First-principles data

Ba5(BO3)3F (Pnma)
functional: r²SCAN
rms atomic displacement of barium per Cartesian direction at 0 K: 0.038 Å
rms atomic displacement of boron per Cartesian direction at 0 K: 0.055 Å
rms atomic displacement of oxygen per Cartesian direction at 0 K: 0.066 Å
rms atomic displacement of fluorine per Cartesian direction at 0 K: 0.074 Å

NbO₂ (P1̄, No. 2)
functional: r²SCAN
rms atomic displacement of niobium per Cartesian direction at 0 K: 0.033 Å
rms atomic displacement of oxygen per Cartesian direction at 0 K: 0.055 Å

GaRhF6 (R-3)
functional: r²SCAN
rms atomic displacement of gallium per Cartesian direction at 0 K: 0.036 Å
rms atomic displacement of rhodium per Cartesian direction at 0 K: 0.031 Å
rms atomic displacement of fluorine per Cartesian direction at 0 K: 0.058 Å

KNOF₂ (Pnma, No. 62)
functional: r²SCAN
rms atomic displacement of potassium per Cartesian direction at 0 K: 0.064 Å
rms atomic displacement of nitrogen per Cartesian direction at 0 K: 0.076 Å
rms atomic displacement of oxygen per Cartesian direction at 0 K: 0.087 Å
rms atomic displacement of fluorine per Cartesian direction at 0 K: 0.080 Å

CmCl3 (P63/m)
functional: r²SCAN
Cm RMS displacement per Cartesian direction at 0 K: 0.033 Å
rms atomic displacement of chlorine per Cartesian direction at 0 K: 0.055 Å

CaAgAs (P6̄2m, No. 189)
functional: r²SCAN
rms atomic displacement of calcium per Cartesian direction at 0 K: 0.051 Å
rms atomic displacement of silver per Cartesian direction at 0 K: 0.046 Å
rms atomic displacement of arsenic per Cartesian direction at 0 K: 0.042 Å

SrZrO3 (Pnma)
functional: r²SCAN
rms atomic displacement of strontium per Cartesian direction at 0 K: 0.042 Å
rms atomic displacement of zirconium per Cartesian direction at 0 K: 0.032 Å
rms atomic displacement of oxygen per Cartesian direction at 0 K: 0.060 Å

CrVMo2O6 (R3)
functional: r2SCAN+U
rms atomic displacement of chromium per Cartesian direction at 0 K: 0.036 Å
rms atomic displacement of vanadium per Cartesian direction at 0 K: 0.038 Å
rms atomic displacement of molybdenum per Cartesian direction at 0 K: 0.031 Å
rms atomic displacement of oxygen per Cartesian direction at 0 K: 0.052 Å

CrSbS (P2₁3, No. 198)
functional: r²SCAN
rms atomic displacement of chromium per Cartesian direction at 0 K: 0.042 Å
rms atomic displacement of antimony per Cartesian direction at 0 K: 0.035 Å
rms atomic displacement of sulfur per Cartesian direction at 0 K: 0.048 Å

cubic perovskite LiBaH₃
functional: r²SCAN
rms atomic displacement of lithium per Cartesian direction at 0 K: 0.087 Å
rms atomic displacement of barium per Cartesian direction at 0 K: 0.038 Å
rms atomic displacement of hydrogen per Cartesian direction at 0 K: 0.150 Å

defect antifluorite Li₆CoO₄
functional: r2SCAN+U
rms atomic displacement of lithium per Cartesian direction at 0 K: 0.079 Å
rms atomic displacement of cobalt per Cartesian direction at 0 K: 0.042 Å
rms atomic displacement of oxygen per Cartesian direction at 0 K: 0.056 Å

MgGa₂GeN₄ (I4̄2m, No. 121)
functional: r²SCAN
rms atomic displacement of magnesium per Cartesian direction at 0 K: 0.048 Å
rms atomic displacement of gallium per Cartesian direction at 0 K: 0.035 Å
rms atomic displacement of germanium per Cartesian direction at 0 K: 0.033 Å
rms atomic displacement of nitrogen per Cartesian direction at 0 K: 0.049 Å